{"formula": "free-standing α-Al2O3(01-12) slab (corundum, R-3c) with 8 cation layers", "case": "hkl referred to a 4.8×4.8×13.0 Å cell, p(2×2) surface cell, clean surfaces, 2 Mg substituting Al and 1 O vacancy per 97 Å², dopants at the film centre", "xc": "r²SCAN on r²SCAN+rVV10 geometries", "remark": "not checked against measurements", "solution energy (taking up rock-salt MgO and giving off corundum) [eV per Mg]": 1.611, "absolute difference in vacuum-level step between the doped and undoped films [eV]": 0.28}